| Crystal | Symmetry | Case | Method | Remark | Result |
|---|---|---|---|---|---|
| monoclinic Zn8HgBeSe6Te4 | C2, no. 5 | - | PET-OMat-S (machine-learned potential) | - | shear modulus (Hill average) 24.24 GPa; Young's modulus (Hill average) 62.47 GPa; Poisson's ratio (Hill average) 0.288; longitudinal speed of sound in a polycrystal 3.845 km/s; transverse speed of sound in a polycrystal 2.096 km/s; elastic Debye temperature 235.4 K |
| tetragonal SnAu6Pd | I4/mmm, no. 139 | - | PET-OMat-S (machine-learned potential) | - | shear modulus (Hill average) 13.08 GPa; Young's modulus (Hill average) 37.91 GPa; elastic constant C11 136.9 GPa; elastic constant C12 130.3 GPa; elastic constant C13 114.2 GPa; elastic constant C33 134.5 GPa |
| orthorhombic In3Rh4Sc | Pmmm, no. 47 | - | PET-OMat-S (machine-learned potential) | - | shear modulus (Hill average) 55.63 GPa; Young's modulus (Hill average) 147.9 GPa; Poisson's ratio (Hill average) 0.330; longitudinal speed of sound in a polycrystal 4.712 km/s; transverse speed of sound in a polycrystal 2.375 km/s; elastic Debye temperature 309.2 K |
| CdSiO3 | R-3c | on the lattice of ZnSiO3 | DFT-PBEsol | - | shear modulus (Hill average) 83.30 GPa; Young's modulus (Hill average) 232.1 GPa; Poisson's ratio (Hill average) 0.393; longitudinal speed of sound in a polycrystal 7.977 km/s; transverse speed of sound in a polycrystal 3.350 km/s; elastic Debye temperature 554.1 K |
| orthorhombic Al4CuPtBa2 | Amm2, no. 38 | - | SevenNet-l3i5 (machine-learned potential) | - | shear modulus (Hill average) 18.96 GPa; Young's modulus (Hill average) 50.29 GPa; Poisson's ratio (Hill average) 0.327; longitudinal speed of sound in a polycrystal 3.671 km/s; transverse speed of sound in a polycrystal 1.863 km/s; elastic Debye temperature 214.4 K |
| MnAu3Cu | C2/c | - | SevenNet-0 (machine-learned potential) | doubtful: it relaxed to a cell whose proportions differ from the given one's by over 8% | shear modulus (Hill average) 12.53 GPa; Young's modulus (Hill average) 36.16 GPa; Poisson's ratio (Hill average) 0.443; longitudinal speed of sound in a polycrystal 2.906 km/s; transverse speed of sound in a polycrystal 0.931 km/s; elastic Debye temperature 124.5 K |
| monoclinic Au5Ru | C2/m, no. 12 | - | PET-OMat-S (machine-learned potential) | - | shear modulus (Hill average) 27.76 GPa; Young's modulus (Hill average) 78.25 GPa; Poisson's ratio (Hill average) 0.409; longitudinal speed of sound in a polycrystal 3.226 km/s; transverse speed of sound in a polycrystal 1.263 km/s; elastic Debye temperature 164.9 K |
| triclinic TiZnCu2S2Se2 | P1, no. 1 | - | PET-OMat-S (machine-learned potential) | - | shear modulus (Hill average) 19.23 GPa; Young's modulus (Hill average) 52.82 GPa; Poisson's ratio (Hill average) 0.373; longitudinal speed of sound in a polycrystal 4.542 km/s; transverse speed of sound in a polycrystal 2.042 km/s; elastic Debye temperature 249.3 K |